compound & system & theory & remark & Bader charge of the attacked In [e] & Bader charge of the leaving O [e] & Bader charge of the molecule's N [e] & Bader charge of the transferred H [e] \\
\hline
non-crystalline InGaZnO$_4$ & reaction In-O + NH3 → In-NH2 + H-O of one molecule with one In-O bond, at one 2.09 Å bond picked for a low transition state, with the attacked In bonded to 5 O, and the leaving O to 1 Zn and 2 In at angles of 93° and 132° to the bond, at the transition state & r2SCAN+rVV10 & a learned potential made the glass; other bonds change too; a higher saddle may lie on the way & 1.85 & -1.27 & -1.34 & 0.59 \\